DFT results

With Boltzmann equation in r2SCAN+U, we obtain for MnAl2O4 spinel in Fd-3m a mean width of the phonons, as a share of their frequency, in r2SCAN+U at 300 K of 1.1 %.
With Boltzmann equation in r2SCAN+U, we obtain for triclinic Gd3CuO6 in #2 (temperature: 300) a mean width of the phonons, as a share of their frequency, in r2SCAN+U at 300 K of 2.7 % and a share of the lattice thermal conductivity that is tunnelling between modes at 300 K by the Boltzmann equation in r2SCAN+U of 12.55 %.